Computed values

Ir2MoWO10 [Cm] by DFT (PBEsol) → mean distance from Mo to its 6 nearest neighbours 1.932 Å, mean distance from W to its 6 nearest neighbours 1.930 Å
HfMo2TiO8 [P2/m] by DFT (PBEsol) → mean distance from Mo to its 6 nearest neighbours 2.009 Å